Ta(CH3O)2Cl3 + CH3OH → Ta(CH3O)3Cl2 + HCl protolysis transition state in the gas phase, singlet reaction channel; ωB97X-D3(BJ); length of the Ta-Cl bond being cleaved: 2.81 Å; Mayer bond order of the breaking Ta–Cl bond: 0.37; length of the H-O bond being cleaved: 1.52 Å; Mayer bond order of the breaking H–O bond: 0.16; incipient Ta–O bond distance: 1.98 Å; BO_Mayer(Ta–O) of the forming bond: 0.85